Computed values

Cd₂SeTe in P3m1, no. 156 was studied in SG4, where its calculated band gap equals 0.24 eV. CaO₂Sr in P4/mmm, no. 123 was studied in r2SCAN, where its one-third of the trace of the high-frequency dielectric tensor equals 3.530, its directionally averaged long-wavelength refractive index equals 1.879 and its optical birefringence (extraordinary minus ordinary) equals 0.001. As₃Ga₄Sb in P-43m, no. 215 was studied in r2SCAN (remark: without LO-TO splitting), where its highest-frequency Γ mode without LO–TO splitting equals 255 cm^-1. Within r2SCAN, discandium carbide in R-3m, no. 166 is found to have a mean atomic volume of 17.7 A^3/atom. N₂NbV in Pmm2, no. 25 was studied in r2SCAN+SOC, where its density of electronic states g(E) within roughly 0.2 eV on either side of the Fermi level equals 0.107 states/eV per atom. Within HISS, Ag₂CdSeSiTe₃ in Cm, no. 8 is found to have a calculated band gap of 1.48 eV. Within r2SCAN+SOC, Cd₃MgSeTe₃ in R3m, no. 160 (remark: doubtful: it includes the strain energy of another functional's geometry) is found to have an E_form of -0.75 eV/atom. V4In2CO in P-3m1 was studied in HSE06, where its density of electronic states g(E) within roughly 0.2 eV on either side of the Fermi level equals 0.455 states/eV per atom.